Computed values

formula, space group, experiment, functional, result
CaCrB₄, "Cmmm, no. 65", -, r2SCAN, calculated lowest direct bandgap 0.17 eV
MgO, "P6₃/mmc, no. 194", MgO (Fm-3m): band gap = 7.8 eV (direct), HSE06, calculated lowest direct bandgap 5.94 eV
LiCuGaAlS₄, "I4̄, no. 82", -, HSE06, calculated lowest direct bandgap 3.50 eV
BaB₂S, "P4/mmm, no. 123", -, HSE06, calculated lowest direct bandgap 0.89 eV
Y₆SiTe₇, "P1̄, no. 2", -, HSE06, calculated lowest direct bandgap 1.01 eV
Ag2Si2O5, Ccc2, -, HSE06, calculated lowest direct bandgap 3.25 eV; calculated E_g^SOC 2.77 eV
Li₄Ca₃Si₂N₆, "C2/m, no. 12", -, r2SCAN, calculated lowest direct bandgap 3.23 eV
CdZn(NH2)F3, Pmn21, -, HSE06, calculated lowest direct bandgap 4.61 eV; calculated E_g^SOC 4.45 eV; ρ_calc 3.94 g/cm^3; energy above the convex hull of competing phases 32 meV per atom